- Fe2Co2Pd3 [R3m], +2.4% biaxial strain in the (0001) plane, other dimensions held: GGA-PBEsol average nearest-neighbor distance 2.495 angstrom, smallest first-neighbour distance of palladium 2.619 angstrom, largest Pd–ligand distance in the first coordination shell 2.843 angstrom
- Zn2HgMgTe4 [Amm2, orthorhombic], ε_biax = +2% in the (010) plane, all other strains zero: MN12-SX calculated minimum direct band gap 1.169 eV
- SnPt6Co [P4/mmm, tetragonal]: GGA-PBEsol bulk modulus 244 GPa
- CuAl2-type In2Ag, under uniaxial strain of -0.75% in the [001] direction: GGA-PBEsol density of states N(E) averaged over approximately EF ± 0.2 eV 0.393 states/eV per atom
- ZnCd7SeTe7 [R3m, rhombohedral]: r²SCAN a 4.559 angstrom, cell length c 89.56 angstrom, ρ 5.638 g/cm^3, average nearest-neighbor distance 2.768 angstrom, smallest first-neighbour distance of zinc 2.651 angstrom, largest Zn–ligand distance in the first coordination shell 2.741 angstrom
- Ba2La2O5 [P21/c]: HSE calculated band gap Eg 5.36 eV
- Sr3Ga3Ge2TaO14 [P321, trigonal], ε_biax = +3% in the (0001) plane, all other strains zero: r²SCAN+D3(BJ) me* 0.42 mₑ
- diantimony tritelluride [R-3c, rhombohedral], under uniaxial strain of +2% in the [1-100] direction: GGA-PBEsol calculated band gap Eg 0.00 eV; vs experiment: unstrained Sb2Te3 (tetradymite, R-3m): band gap 0.3 eV (298 K)